First-principles data

| Compound | Symmetry | Functional | Calculated widest DOS gap near the Fermi level EF [eV] | Calculated HOMO-LUMO energy gap ΔEHL [eV] |
|---|---|---|---|---|
| Sc7GaN8 | C2/m | vdW-DF | 0.346 | 0.346 |